DFT results

Hf<sub>2</sub>Ru<sub>3</sub>Ni<sub>4</sub> (C2/m, monoclinic) | PET-OMat-S (machine-learned potential) | formation energy -0.27 eV/atom
Hf<sub>3</sub>ScAs<sub>2</sub> (P-4m2, tetragonal) | GAM | formation energy -0.41 eV/atom
C2H9N5S7 (P-1) | rev-vdW-DF2 (remark: doubtful: it includes the strain energy of another functional's geometry) | formation energy 0.07 eV/atom
Hf6WSi (Pm-3) | RPA@r2SCAN | formation energy 0.04 eV/atom
CrCo<sub>3</sub>S<sub>4</sub> (P-43m, cubic) | optB88-vdW | formation energy -0.63 eV/atom
Ir<sub>2</sub>NiCu<sub>2</sub>Al<sub>5</sub> (Cm, monoclinic) | MACE-MPA-0 (machine-learned potential) | formation energy -0.53 eV/atom
Cu<sub>2</sub>In<sub>4</sub>AsPSe<sub>4</sub> (C222, orthorhombic) | r2SCAN meta-GGA | formation energy -0.50 eV/atom
Sr<sub>4</sub>Pd<sub>3</sub>Au<sub>5</sub>Sn<sub>2</sub>Ge<sub>6</sub> (Fmm2, orthorhombic) | DFT (PBEsol) | formation energy -0.62 eV/atom
Al<sub>2</sub>Ti<sub>2</sub>O<sub>7</sub> (Fd-3m, cubic) | r2SCAN meta-GGA | formation energy -2.82 eV/atom
tantalum(IV) oxide (TaO<sub>2</sub>) (Fm-3m, cubic) | SevenNet-0 (machine-learned potential) | formation energy -2.41 eV/atom
Tl<sub>2</sub>PuCl<sub>6</sub> (P-3m1, trigonal) | DFT (PBEsol) | formation energy -1.46 eV/atom
CaRhO<sub>3</sub> (Cmcm, orthorhombic) | r2SCAN meta-GGA | formation energy -1.96 eV/atom
WMo<sub>3</sub>S<sub>6</sub>Se<sub>2</sub> (Imm2, orthorhombic) | r2SCAN+D3(BJ) | formation energy -0.95 eV/atom
K2LiP (Cmcm) | r2SCAN meta-GGA | formation energy -0.51 eV/atom
aurous cyanide (AuCN) (P6mm, hexagonal) | r2SCAN+D3(BJ) | formation energy 0.33 eV/atom
Fe<sub>14</sub>AlGa (Cmmm, orthorhombic) | HSE06 hybrid DFT (remark: doubtful) | formation energy -0.08 eV/atom